Computed values

With r²SCAN, we obtain for GeHfNbO8Ti in P222 (remark: doubtful: it includes the strain energy of another functional's geometry) a formation energy referenced to the P422 phases of HfNbTi2O8 and HfNbGe2O8 of -31.54 meV per atom.